Simulation summary

| Compound | Symmetry | Functional | Result |
|---|---|---|---|
| NiV<sub>2</sub>O<sub>10</sub>P<sub>2</sub> | P2<sub>1</sub>/c | r2SCAN+U | C46 -3.5 GPa |
| La<sub>2</sub>GeO<sub>7</sub>C | P-1 | r2SCAN | C44 37.9 GPa; C55 42.2 GPa; C66 35.0 GPa; C14 3.2 GPa; C15 -3.9 GPa; C16 -0.9 GPa |
| InSbTe<sub>3</sub> | R3m | r2SCAN+rVV10 | C11 66.9 GPa; C12 29.8 GPa; C13 18.5 GPa; C33 31.8 GPa; C44 6.0 GPa; C14 2.0 GPa |
| hedenbergite (FeCaSi<sub>2</sub>O<sub>6</sub>) | - | r2SCAN+U | C11 213 GPa; C12 87.8 GPa; C13 66.0 GPa; C22 175 GPa; C23 67.2 GPa; C33 264 GPa |
| V<sub>3</sub>SrO<sub>8</sub> | C2/m | r2SCAN+U | C11 78.0 GPa; C12 43.5 GPa; C13 27.4 GPa; C22 175 GPa; C23 62.4 GPa; C33 109 GPa |
| ScPd5Al4 | P4/mmm | r2SCAN | C11 180 GPa; C12 138 GPa; C13 148 GPa; C33 196 GPa; C44 79.0 GPa; C66 79.5 GPa |
| Pt<sub>4</sub>La<sub>3</sub> | R-3 | r2SCAN | C15 -4.9 GPa |
| AuPd<sub>6</sub>Cr | P4/mmm | r2SCAN | C11 213 GPa; C12 153 GPa; C13 152 GPa; C33 212 GPa; C44 71.6 GPa; C66 82.8 GPa |
| ZnRh<sub>4</sub>La<sub>2</sub>Sb<sub>3</sub> | P-4m2 | r2SCAN | C11 179 GPa; C12 66.9 GPa; C13 115 GPa; C33 173 GPa; C44 43.3 GPa; C66 14.7 GPa |
| NiMnP<sub>2</sub>O<sub>8</sub> | P2<sub>1</sub>/m | r2SCAN+U | C46 1.5 GPa |
| potassium tetrachloroaurate(III) (KAuCl4) | P2_1/c | r2SCAN+rVV10 | C46 -0.1 GPa |
| RhDyGe | Pnma | r2SCAN | C11 205 GPa; C12 73.3 GPa; C13 92.4 GPa; C22 216 GPa; C23 118 GPa; C33 179 GPa |
| V2Fe3 | I4/mmm | r2SCAN | C11 268 GPa; C12 94.3 GPa; C13 88.1 GPa; C33 248 GPa; C44 102 GPa; C66 112 GPa |
| Ga<sub>6</sub>Cr<sub>2</sub>Hf<sub>3</sub> | Pmmn | r2SCAN | C44 58.4 GPa; C55 76.2 GPa; C66 77.9 GPa |
| ScGe<sub>2</sub>TaO<sub>8</sub> | I-4m2 | r2SCAN | C11 382 GPa; C12 93.5 GPa; C13 149 GPa; C33 475 GPa; C44 92.4 GPa; C66 45.6 GPa |
| La2Ir2Si2C | C2/m | r2SCAN | C11 246 GPa; C12 66.7 GPa; C13 40.8 GPa; C22 233 GPa; C23 89.6 GPa; C33 170 GPa |
| MgCa<sub>3</sub>Sr<sub>4</sub> | P4/mmm | r2SCAN | C11 26.4 GPa; C12 7.1 GPa; C13 13.7 GPa; C33 18.8 GPa; C44 13.5 GPa; C66 8.2 GPa |
| C<sub>4</sub>H<sub>12</sub>CaO<sub>10</sub> | P-1 | r2SCAN+rVV10 | C44 12.2 GPa; C55 20.6 GPa; C66 6.5 GPa; C14 -0.5 GPa; C15 13.6 GPa; C16 -2.1 GPa |
| Zn<sub>7</sub>Pd | Fm-3m | r2SCAN | C11 141 GPa; C12 99.5 GPa; C44 59.3 GPa |
| AlAu<sub>6</sub>La | P4/mmm | r2SCAN | C11 116 GPa; C12 108 GPa; C13 97.5 GPa; C33 164 GPa; C44 28.8 GPa; C66 14.0 GPa |
| Hf2TiPd4Sb4 | I-42m | r2SCAN | C11 160 GPa; C12 94.6 GPa; C13 91.5 GPa; C33 166 GPa; C44 51.5 GPa; C66 58.5 GPa |
| Ga<sub>3</sub>IrY<sub>3</sub> | C2/m | r2SCAN | C44 65.1 GPa; C55 50.3 GPa; C66 49.1 GPa; C15 -4.2 GPa; C25 6.5 GPa; C35 -1.8 GPa |
| La8Ag2Al | C2/m | r2SCAN | C46 6.8 GPa |
| alpha-Mn-type Re<sub>24</sub>Zr<sub>5</sub> | - | r2SCAN | C11 490 GPa; C12 229 GPa; C44 90.6 GPa |
| ZnRbPO<sub>4</sub> | P2<sub>1</sub> | r2SCAN | C46 -4.0 GPa |
| In<sub>2</sub>MgBa<sub>8</sub> | C2/m | r2SCAN | C46 -0.8 GPa |
| Ta7W | R-3m | r2SCAN | C11 307 GPa; C12 170 GPa; C13 164 GPa; C33 308 GPa; C44 66.4 GPa; C14 -4.6 GPa |
| In<sub>5</sub>KS<sub>8</sub> | C2/m | r2SCAN | C46 0.6 GPa |
| C8H6CdClN3O3S | P21, no. 4 | r2SCAN+rVV10 | C46 0.4 GPa |
| GaInNiF<sub>6</sub> | P312 | r2SCAN+U | C11 85.6 GPa; C12 45.0 GPa; C13 27.4 GPa; C33 47.1 GPa; C44 10.4 GPa; C15 3.6 GPa |
| SmPdPb | P-62m | r2SCAN | C11 140 GPa; C12 56.0 GPa; C13 78.6 GPa; C33 104 GPa; C44 45.6 GPa |
| Sr<sub>8</sub>AsN<sub>4</sub> | C2/m | r2SCAN+rVV10 | C46 5.7 GPa |